Calculated properties

When Ti5N6 in Cmcm, No. 63 is calculated with DFT-r2SCAN, the E_f is -1.7 eV atom⁻¹.